Calculated properties

According to LAK on r2SCAN geometries, InGaZnO4 (R3m) with Ge on 11.1% of the Ga sites (1.4×10²¹ cm⁻³) (crystal with Ga and Zn in separate layers, periodic array of neutral dopants, at the undoped r2SCAN lattice, no spin-orbit coupling) (remark: not checked against measurements) has a free electrons per dopant of 1.

At the r2SCAN meta-GGA level, GaAs:Si (F-43m, N_Si = 6.9×10²⁰ cm⁻³, 3.12% of Ga sites) (neutral dopants in a periodic supercell, undoped r2SCAN lattice parameters, without SOC) (remark: not checked against measurements) shows a free electrons per dopant of 1.

At the LAK on r2SCAN geometries level, ZnO (P63mc) with Sb on 6.25% of the Zn sites (2.6×10²¹ cm⁻³) (periodic array of neutral dopants, at the undoped r2SCAN lattice, site symmetry 1, no spin-orbit coupling) (remark: not checked against measurements; another form is close in energy, and other methods may prefer it; one dopant per cell can't show mixed charge states) shows a free electrons per dopant of 1.

At the LAK on r2SCAN geometries level, InGaZnO4 (R3m) with Sn on 6.25% of the In sites (7.7×10²⁰ cm⁻³) (crystal with Ga and Zn in separate layers, periodic array of neutral dopants, at the undoped r2SCAN lattice, no spin-orbit coupling) (remark: not checked against measurements) shows a free electrons per dopant of 1.

According to LAK on r2SCAN geometries, In2O3:Si (Ia-3, 6.25% of In sites, [Si] = 1.9×10²¹ cm⁻³) (periodically repeated neutral dopants, site with 6 O neighbors and point symmetry -3, r2SCAN lattice constants of the pristine host, no SOC) (remark: not checked against measurements; another form is close in energy, and other methods may prefer it) has a free electrons per dopant of 1.

At the LAK on r2SCAN geometries level, zirconium-doped R3m InGaZnO4 with a dopant concentration of 1.4×10²¹ cm⁻³ (11.1% of the zinc sites) (gallium and zinc occupying different crystal layers, neutral dopant superlattice, r2SCAN cell parameters of the undoped host, SOC excluded) (remark: not checked against measurements) shows a free electrons per dopant of 2.

At the r2SCAN meta-GGA level, Si-doped GaN (P63mc, 6.25% of Ga sites substituted, 2.7×10²¹ cm⁻³) (neutral dopants in a periodic supercell, undoped r2SCAN lattice parameters, without SOC) (remark: not checked against measurements) shows a free electrons per dopant of 1.

At the r2SCAN meta-GGA level, Ta-doped β-Ga2O3 (C2/m, 4.17% of Ga sites substituted, 1.6×10²¹ cm⁻³) (ordered neutral dopants, site CN = 6 (O neighbors), undoped-host lattice (r2SCAN), w/o SOC) (remark: not checked against measurements; one dopant per cell can't show mixed charge states) shows a free electrons per dopant of 1.